Crystal; Case; Functional; Remark; Result
OH-terminated α-cristobalite SiO₂(101), 4.9 single SiOH/nm²; "reaction O-WF5* + SiH4 → O-WHF4* + SiH3F (ligand swap with a co-reactant; following O-H* + WF6 → O-WF5* + HF; the grafted W is bonded to one O of the surface), A = 1.63 nm² per surface cell"; transition-state theory on RPBE//r2SCAN+rVV10; not checked against measurements; "log10 of the rate of crossing the barrier in s⁻¹ (from the gas at 1 Torr, per free site, 100 °C) -18.9; log10 of the rate of crossing the barrier in s⁻¹ (from the gas at 1 Torr, per free site, 200 °C) -14.6; log10 of the rate of crossing the barrier in s⁻¹ (from the gas at 1 Torr, per free site, 300 °C) -11.7; log10 of the rate of crossing the barrier in s⁻¹ (from the gas at 1 Torr, per free site, 400 °C) -9.7"
H-passivated Si(111); reaction SiCl2(g) + H* → SiHCl2* (insertion in a surface bond) at a surface Si atom, A = 1.15 nm² per surface cell; transition-state theory on rev-vdW-DF2//r2SCAN+rVV10; not checked against measurements; "log10 of the rate of crossing the barrier in s⁻¹ (from the gas at 1 Torr, per free site, 400 °C) -0.1; log10 of the rate of crossing the barrier in s⁻¹ (from the gas at 1 Torr, per free site, 600 °C) 0.3; log10 of the rate of crossing the barrier in s⁻¹ (from the gas at 1 Torr, per free site, 800 °C) 0.6; log10 of the rate of crossing the barrier in s⁻¹ (from the gas at 1 Torr, per free site, 1000 °C) 0.8; log10 of the rate constant of crossing the barrier in s⁻¹ (from the adsorbed state, 400 °C) 8.2; log10 of the rate constant of crossing the barrier in s⁻¹ (from the adsorbed state, 600 °C) 9.0"
(1̄11) face of β-ZrF₄; ligand transfer F* + BCl3 → Cl* + BFCl2, which hands Cl to a top Zr atom (originally bonded to 6 F), surface area of 1.80 nm² per cell; transition-state theory on HSE06-D3(BJ)//r2SCAN+rVV10; r2SCAN+rVV10 missed its lab check on barriers; "log10 of the rate of crossing the barrier in s⁻¹ (from the gas at 1 Torr, per free site, 150 °C) 0.6; log10 of the rate of crossing the barrier in s⁻¹ (from the gas at 1 Torr, per free site, 250 °C) 0.7; log10 of the rate of crossing the barrier in s⁻¹ (from the gas at 1 Torr, per free site, 350 °C) 0.8; log10 of the rate constant of crossing the barrier in s⁻¹ (from the adsorbed state, 150 °C) 5.7; log10 of the rate constant of crossing the barrier in s⁻¹ (from the adsorbed state, 250 °C) 6.8; log10 of the rate constant of crossing the barrier in s⁻¹ (from the adsorbed state, 350 °C) 7.6"
Si₀.₅Ge₀.₅(100)-(2×1) with one H per dimer atom; etch step (*Ge)(*GeH)(*Si)SiH + H2O(g) → (*Ge)(*Si)SiH(OH) + *GeH2 (H2O breaking the Si-Ge dimer bond), Si site with initial d(Si–H) = 1.49 Å, d(Si–Si) = 2.36 Å, d(Si–Ge) = 2.40, 2.45 Å, 1.22 nm² supercell; transition-state theory on HSE06-D3(BJ)//r2SCAN+rVV10; "r2SCAN+rVV10 missed its lab check on barriers; one random arrangement of the alloy"; "log10 of the rate of crossing the barrier in s⁻¹ (from the gas at 1 Torr, per free site, 25 °C) -14.9; log10 of the rate of crossing the barrier in s⁻¹ (from the gas at 1 Torr, per free site, 250 °C) -7.3; log10 of the rate of crossing the barrier in s⁻¹ (from the gas at 1 Torr, per free site, 600 °C) -3.2; log10 of the rate constant of crossing the barrier in s⁻¹ (from the adsorbed state, 25 °C) -7.9"
β-Si₃N₄(0001) surface with 6.0 NH₂ groups and 6.0 NH groups per nm²; "etch step (*N)2SiF2 + COF2(g) → (*N)SiF3 + *N(COF) (COF2 breaking the Si-N back bond; once the site has reacted with 1 HF; the site also has a dative bond to *NH2), simulation cell of 1.50 nm²"; transition-state theory on r2SCAN+rVV10; this method missed its lab check on barriers; "log10 of the rate of crossing the barrier in s⁻¹ (from the gas at 1 Torr, per free site, 25 °C) -11.5; log10 of the rate of crossing the barrier in s⁻¹ (from the gas at 1 Torr, per free site, 250 °C) -6.6; log10 of the rate of crossing the barrier in s⁻¹ (from the gas at 1 Torr, per free site, 600 °C) -3.8; log10 of the rate constant of crossing the barrier in s⁻¹ (from the adsorbed state, 25 °C) -7.7; log10 of the rate constant of crossing the barrier in s⁻¹ (from the adsorbed state, 250 °C) 0.2; log10 of the rate constant of crossing the barrier in s⁻¹ (from the adsorbed state, 600 °C) 4.5"
H-covered GaN(0001); reaction InCH3(g) + H* → InH(CH3)* (insertion in a surface bond) at a surface Ga atom, H on three top atoms in four, 1.05 nm² cell; transition-state theory on rev-vdW-DF2//r2SCAN+rVV10; not checked against measurements; "log10 of the rate of crossing the barrier in s⁻¹ (from the gas at 1 Torr, per free site, 700 °C) 3.8; log10 of the rate of crossing the barrier in s⁻¹ (from the gas at 1 Torr, per free site, 900 °C) 3.6; log10 of the rate of crossing the barrier in s⁻¹ (from the gas at 1 Torr, per free site, 1100 °C) 3.5; log10 of the rate constant of crossing the barrier in s⁻¹ (from the adsorbed state, 700 °C) 5.0; log10 of the rate constant of crossing the barrier in s⁻¹ (from the adsorbed state, 900 °C) 6.3; log10 of the rate constant of crossing the barrier in s⁻¹ (from the adsorbed state, 1100 °C) 7.3"
InP(100)-(2×2), ending in P dimers with one H each; etch step *PH + HI(g) → I (on 1 P) + *PH-H (HI splitting its H-I bond), 1.39 nm² cell; transition-state theory on r2SCAN+rVV10; "not checked against measurements; a lower path may exist"; "log10 of the rate of crossing the barrier in s⁻¹ (from the gas at 1 Torr, per free site, 25 °C) -8.7; log10 of the rate of crossing the barrier in s⁻¹ (from the gas at 1 Torr, per free site, 250 °C) -3.8; log10 of the rate of crossing the barrier in s⁻¹ (from the gas at 1 Torr, per free site, 600 °C) -1.2; log10 of the rate constant of crossing the barrier in s⁻¹ (from the adsorbed state, 25 °C) -4.2; log10 of the rate constant of crossing the barrier in s⁻¹ (from the adsorbed state, 250 °C) 3.1; log10 of the rate constant of crossing the barrier in s⁻¹ (from the adsorbed state, 600 °C) 7.0"
α-AlF₃(011̄2) decorated with a single added AlF₃ unit; ligand transfer F* + SiCl2(CH3)2 → Cl* + SiFCl(CH3)2, which hands Cl to the added Al atom (originally bonded to 5 F), surface area of 1.92 nm² per cell; transition-state theory on rev-vdW-DF2//r2SCAN+rVV10; "r2SCAN+rVV10 missed its lab check on barriers; the barrier may be largely the molecule's release from another site"; "log10 of the rate of crossing the barrier in s⁻¹ (from the gas at 1 Torr, per free site, 150 °C) -9.2; log10 of the rate of crossing the barrier in s⁻¹ (from the gas at 1 Torr, per free site, 250 °C) -7.3; log10 of the rate of crossing the barrier in s⁻¹ (from the gas at 1 Torr, per free site, 350 °C) -6.0; log10 of the rate constant of crossing the barrier in s⁻¹ (from the adsorbed state, 150 °C) -5.3; log10 of the rate constant of crossing the barrier in s⁻¹ (from the adsorbed state, 250 °C) -1.8; log10 of the rate constant of crossing the barrier in s⁻¹ (from the adsorbed state, 350 °C) 0.5"